Compound	Space group	Case	Theory	Result
NaLiZnSe2	C2/m	(010) surface, 4.0 Å film	HSE06 hybrid DFT	surface energy γ 0.39 J/m^2
cubic Cu3MnTe4	P-43m, #215	Cu_Mn^{0}, supercell size: 32 atoms, reference: pure elements	PET-OMat-S (machine-learned potential)	ΔEf 0.90 eV